harmonic transition-state theory on rev-vdW-DF2 predicts that the elementary step SiI<sub>3</sub>N(CH<sub>3</sub>)<sub>2</sub>* → SiI<sub>2</sub>N(CH<sub>3</sub>)<sub>2</sub>* + I* on the Si-terminated ZrSi<sub>2</sub>(021) surface, axes c < a < b (remark: this method missed its lab check on barriers) has a decadic logarithm of the forward rate coefficient in s⁻¹ at 200 °C of 12.1, a decadic logarithm of the forward rate coefficient in s⁻¹ at 300 °C of 12.1, a decadic logarithm of the forward rate coefficient in s⁻¹ at 400 °C of 12.2, a log10 of the reverse reaction rate per site in s⁻¹ at unit coverages and 300 °C of -2.5 and a log₁₀ of the surface reaction probability per collision from the gas phase at 300 °C of 0.0.